First-principles data

| Formula | Space group | Case | Functional | Mean outward NN displacement Δr around the defect [Å] | Maximum host-atom displacement [Å] |
|---|---|---|---|---|---|
| InGaAs2 | P1 | neutral In-on-Ga antisite (site 1 of 3), 24-atom cell | DFT (r2SCAN) | 0.120 | 0.128 |
| PtHfSi | Pnma, orthorhombic | neutral antisite silicon on the hafnium sublattice, calculated in a cell of 24 atoms | DFT-PBE | -0.003 | 0.196 |
| GeSi2N4 | Pm | neutral Ge vacancy (site 2 of 2), 28-atom cell | DFT-PBE | 0.055 | 0.171 |
| Be3Cd3S5Se | P3m1, trigonal | neutral beryllium vacancy (site 3 of 3), calculated in a cell of 36 atoms | DFT (r2SCAN) | 0.309 | 0.389 |